Computed values

compound; symmetry; functional; result
TaPt₉Zn₂; P4/mmm, No. 123; r2SCAN; "n(Ta 5d) per atom summed over filled states 3.8; Ta 5d-band center vs. EF (occupied states) -4.05 eV; n(Pt 5d) per atom summed over filled states 9.0; Pt 5d-band center vs. EF (occupied states) -3.54 eV; n(Zn 3d) per atom summed over filled states 10; Zn 3d-band center vs. EF (occupied states) -7.02 eV"
RhPd₃Sn₄; Pm, No. 6; r2SCAN; C46 -1.8 GPa